Crystal	Space group	System	Method	Cell volume per atom [A^3/atom]
BaSrAl4S4Se4	C222	at 4 GPa	HSE06 hybrid DFT	24.1